At the DFT-r2SCAN level, tetragonal LaPd$_5$InP$_2$ (P4/mmm) shows a states at the Fermi level per eV per atom of its element (La 5d) of 0.47, a states at the Fermi level per eV per atom of its element (La 4f) of 0.061, a states at the Fermi level per eV per atom of its element (Pd 4d) of 0.33, a states at the Fermi level per eV per atom of its element (In 5s) of 0.058, a states at the Fermi level per eV per atom of its element (In 5p) of 0.64 and a states at the Fermi level per eV per atom of its element (P 3p) of 0.24. According to DFT-r2SCAN, tetragonal Y$_5$Cu$_2$In (I4/mcm) has a states at the Fermi level per eV per atom of its element (Y 4d) of 1.23, a states at the Fermi level per eV per atom of its element (Cu 3d) of 0.088, a states at the Fermi level per eV per atom of its element (In 5s) of 0.039 and a states at the Fermi level per eV per atom of its element (In 5p) of 0.66.